r²SCAN+rVV10 run on β-Si₃N₄ (0001) facet functionalized with NH₂ at 6.0/nm² and NH at 6.0/nm², surface N atom (bonded to 2 H and Si, and to Al of the adsorbate; level with the adsorbate-free surface's top heavy atom; one of 2 alike) beside the adsorbed product of the step N-AlMe(OiPr)* + NH3 → N-Al(NH2)(OiPr)* + CH4 (earlier: AlMe2(OiPr) monomer binds at N-H and loses Me as CH4), coverage 0.67 per nm² (remark: the product may have lower forms) finished: smallest bonded N–H distance = 1.01 Å, max. N-H bond distance = 1.02 Å, internuclear distance of the nitrogen-silicon bond = 1.77 Å, N(surface)-Al(adsorbate) bond distance = 2.23 Å